DFT results

AgIn2NiBi2 (F222); HSE06; density of states within about 0.4 eV of the Fermi level: 0.381 states/eV per atom
Sc2Co (I4/mcm); r2SCAN+SOC; density of states within about 0.4 eV of the Fermi level: 1.064 states/eV per atom
BeCdSn2Sb3As (Cm); PBEsol; density of states within about 0.4 eV of the Fermi level: 0.122 states/eV per atom; shear modulus (Hill average): 25.24 GPa; Young's modulus (Hill average): 64.91 GPa; highest zone-centre vibration of the computed cell: 492.1 cm⁻¹; energy of mixing from BeCdSn2As4 and BeCdSn2Sb4 in the I-42m structure: 8.546 meV/atom; Poisson's ratio (Hill average): 0.286
HfZrV10 (C2/m), -0.8% biaxial strain in the (001) plane; TM; density of states within about 0.4 eV of the Fermi level: 1.633 states/eV per atom